Simulation summary

When the Lu_Hf-Al_Hf complex in monoclinic hafnium oxide (charge -2, atom: Lu with 7 O at 2.14 to 2.41 Å, part of the defect) is calculated with HSE06 ΔSCF on r2SCAN geometries (remark: such values missed their lab check, which had only other elements), the Lu 4d XPS chemical shift vs. Lu on the Hf site (q = -1) is 0.03 eV.